Calculated properties

[r2SCAN] 6H-SiC, C–Si exchange defect, charge: 0: energy to exchange two nearby atoms = 6.03 eV
[r2SCAN] cubic Hf3GeO8 (P-43m), Ge–Hf exchange defect, charge: 0: energy to exchange two nearby atoms = 2.25 eV
[r²SCAN+rVV10] BaPtSb (P-6m2), Pt and Sb on each other's sites, charge: 0: energy to exchange two nearby atoms = 1.37 eV
[r2SCAN] hexagonal LaPt2B (P6222), B–Pt exchange defect, charge: 0: energy to exchange two nearby atoms = 2.26 eV